Calculated properties

SiO2(101) surface (α-cristobalite) bearing 4.9 OH/nm² as single silanols, reaction O-Cu(acac)* + H2O → O-Cu(OH)* + Hacac (co-reactant's ligand exchange; following O-H* + Cu(acac)2 → O-Cu(acac)* + Hacac; the grafted Cu is bonded to one O of the surface), 1.63 nm² cell by r2SCAN+rVV10 (remark: the saddle may be that of another motion) -> transition-state interatomic distance of the Cu–O bond broken in the reaction, larger of two values 2.26 Å, lower bound on the TS imaginary frequency 84 cm⁻¹